* the gas-phase reaction SnH3(NEt2) → SnH4 + EtN=CHMe: ωB97M-V//PBE0-D3(BJ) (remark: not checked against measurements) activation enthalpy at 298 K (one step) 247.5 kJ/mol, Gibbs energy of activation at 298 K and 1 bar (one step) 250 kJ/mol, Gibbs energy of activation at 500 K and 1 bar (one step) 250 kJ/mol, Gibbs energy of activation at 700 K and 1 bar (one step) 250 kJ/mol
* added hydrogen atom in amorphous WN, in one cell, at the most stable site, with nearby atoms N 1.03, N 2.33, N 2.40 Å away: DFT (r2SCAN) (remark: a learned potential made the glass) vibrational frequency of H in the fixed host (lowest of three modes) 800 cm⁻¹, vibrational frequency of H in the fixed host (middle of three modes) 995 cm⁻¹, vibrational frequency of H in the fixed host (highest of three modes) 3265 cm⁻¹
* GaN (wurtzite), Sc content 8.33% of cation sites, (0001) film at +1% biaxial strain, one quasi-random Ga44Sc4N48 cell, lowest unconstrained path found for polarization reversal in 48 formula units: HSE06 on r2SCAN+rVV10 geometries (remark: not checked against measurements) switching barrier 99.7 meV per formula unit
* added hydrogen atom in amorphous Ta4N5, in one cell, at the most stable site, with nearby atoms Ta 1.89, Ta 1.89, Ta 2.02, N 2.12 Å away: DFT (r2SCAN) (remark: a learned potential made the glass) vibrational frequency of H in the fixed host (lowest of three modes) 911 cm⁻¹, vibrational frequency of H in the fixed host (middle of three modes) 1385 cm⁻¹, vibrational frequency of H in the fixed host (highest of three modes) 1466 cm⁻¹